Simulation summary

* In2CrMnO6 in P1, neutral O vacancy (site 2 of 6), 30-atom cell: r²SCAN+rVV10 net magnetic moment of the simulation cell (spin only) 21 Bohr magnetons, highest spin magnetic moment among all atomic sites 3.852 Bohr magnetons